Simulation summary

At the PET-OMAD-S (machine-learned potential) level, SrHfRu2Ge2 (strontium hafnium ruthenium germanide) [Pmn21] (uniaxial [010] strain of +2%) shows a volume per atom of 18.5 A^3/atom.
According to LDA+SOC, Pb4Bi2PN [Amm2] (remark: doubtful: it includes the strain energy of another functional's geometry) has an enthalpy of formation of 0.29 eV/atom.